Calculated properties

indium nitride (InN) (F-43m), (110) face, 10.6 Å thick film
functional: LDA
ionization potential (IP): 5.54 eV

indium gallium aluminum oxide (InGaAl2O6) (Cm)
functional: HSE06
calculated maximum gap around the Fermi energy: 4.535 eV
calculated E_gap (HOMO-LUMO): 4.535 eV

Mg3Cd (P63/mmc), (10-11) surface, 11.0 Å film
functional: PBEsol
remark: doubtful
density of states within about 0.2 eV of the Fermi energy: 0.500 states/eV per atom

SiGe (R-3m), neutral hydrogen interstitial (H_i), 52-atom simulation cell
functional: PBEsol
calculated maximum gap around the Fermi energy: 0.227 eV
calculated E_gap (HOMO-LUMO): 0.000 eV
measured: Si0.5Ge0.5 (alloy, amorphous): optical gap = 1.45 eV (film, hydrogenated a-Si,Ge:H, about 50 at.% Ge, glow discharge, Tauc plot)

Mg2Cd2Zn2S5O (Cm)
functional: PBE
volume: 21.1 A^3/atom

Sb3GaSe4Te2 (Cm)
functional: LDA
remark: doubtful: it includes the strain energy of another functional's geometry
E_form: -0.21 eV per atom

Si5C (P-6m2), neutral carbon-site vacancy (V_C), in the silicon-rich limit, using a cell of 36 atoms
functional: LAK
remark: doubtful: it includes the strain energy of another functional's geometry
defect formation enthalpy ΔH_f: 2.34 eV

Ge3Sn3N8 (C2)
functional: PBEsol
cell parameter a: 9.973 Å
length of lattice vector b: 7.183 Å
lattice parameter c: 6.971 Å

SnGe3Si8 (P3m1)
functional: PBE
cell parameter a: 3.986 Å
lattice parameter c: 19.55 Å

Sb2SeTe2 (P1), neutral Te vacancy (site 1 of 4), 30-atom cell, from the pure elements
functional: PBE+D3(BJ)
defect formation enthalpy ΔH_f: 1.52 eV

platinum telluride (PtTe) (R-3m), (10-11) face, 10.1 Å thick film
functional: SevenNet-l3i5 (machine-learned potential)
surface energy: 0.71 J/m2

hafnium zirconium sulfide (HfZrS4) (P-3m1), neutral sulfur-site vacancy (V_S) (site 3 of 4), 36-atom cell, chemical potentials of the pure elements
functional: LDA
remark: doubtful: it includes the strain energy of another functional's geometry
defect formation enthalpy ΔH_f: 3.58 eV

SiGeO4 (Cmmm)
functional: HSE06@PBE
calculated band gap: 4.53 eV

Al6Sb5As (Pm), neutral antimony-site vacancy (V_Sb) (site 4 of 5), 24-atom simulation cell
functional: LDA
remark: doubtful
cell spin magnetic moment: 0.243 Bohr magnetons
largest single-site spin moment (m_max): 0.057 Bohr magnetons

SnSiC2 (R3m), (11-20) surface, 10.0 Å film
functional: HSE06
ionization potential (IP): 5.49 eV

cadmium mercury telluride (CdHgTe2) (R3m), (11-20) face, 4.7 Å thick film
functional: PBE
EA: 3.70 eV

Rb4B4Se5S7 (P1)
functional: LDA
E_form: -0.75 eV per atom

rubidium potassium chloride (RbKCl2) (P4/mmm), strontium atom occupying a potassium lattice site (Sr_K), on 1 of 8 sublattice sites
functional: LDA
energy of substitution: 0.92 eV

Cs2PbSnI4Br2 (Pmmm)
functional: PBEsol
volume: 44.8 A^3/atom

tantalum niobium phosphide (TaNb2P3) (P-6m2), manganese atom occupying a niobium lattice site (Mn_Nb), on 1 of 8 sublattice sites
functional: PBE
cell parameter a: 3.319 Å
lattice parameter c: 9.922 Å
average nearest-neighbor distance at the 6-coordinate dopant site: 2.486 Å
per-atom volume change ΔV/V_0: -1.486 %

SnGeSe2, free-standing 2D crystal
functional: r²SCAN+rVV10
EA: 3.92 eV

orthorhombic NiGe (Pnma), (010) surface, 5.2 Å film
functional: revPBE
remark: doubtful: it includes the strain energy of another functional's geometry
surface energy: 1.26 J/m2

Pt2GeSi(100) slab (Pmn21), 7.3 Å thick film
functional: PBEsol
density of states within about 0.2 eV of the Fermi energy: 0.399 states/eV per atom

Sc4SeTe5 (Cm), free-standing 2D crystal, thickness 1 layer
functional: vdW-DF
calculated band gap: 0.52 eV

4H-SnS2, free-standing 2D crystal, 2-layer stack
functional: PBE+D3
EA: 5.30 eV
measured: SnS2 (P-3m1): electron affinity = 4.16 eV (single crystal, 300 K, slight surface contamination, possible band bending, XPS and IPES)

Ni-Cd-Sn compound NiCdSn2 (P-3m1)
functional: PBEsol
density of states within about 0.2 eV of the Fermi energy: 0.407 states/eV per atom
mean Fermi velocity ⟨v_F⟩: 8.286 10⁵ m/s
polycrystalline shear modulus in the Voigt-Reuss-Hill approximation: 36.70 GPa
polycrystalline Young's modulus (Hill): 95.60 GPa
c11: 132.2 GPa
c12: 59.32 GPa

InGaSeTe (R3m), free-standing 2D crystal, 3-layer stack
functional: PBE+D3(BJ)
remark: doubtful
ionization potential (IP): 4.44 eV

Sn2SSe, sheet
functional: HSE06
remark: doubtful: the step to a band edge, which was taken from another method's bands, may not hold here
EA: 2.99 eV

CoPd (P-6m2), (11-20) surface, 9.3 Å film
functional: PBEsol
net spin moment: 1.09 μ_B/atom

yttrium scandium aluminum nitride (YScAlN3) (C2/m), (100) face, 14.4 Å thick film
functional: PBE
calculated band gap: 0.89 eV

tantalum niobium molybdenum phosphide (TaNbMoP3) (R3)
functional: revPBE
density of states within about 0.4 eV of the Fermi energy: 0.380 states/eV per atom

Bi2O2S (I4/mmm)
functional: SevenNet-0 (machine-learned potential)
volume: 18.1 A^3/atom